We ran r2SCAN+rVV10 on Ta(NMe2)5 adsorbed on hydroxylated α-Al2O3(0001), with 15.3 bridging OH per nm² (coverage 0.73 × 10¹⁴ cm⁻², molecular state) and found that its net Bader charge on the adsorbate is 0.01 e and its vacuum level shift on adsorption is -0.10 eV.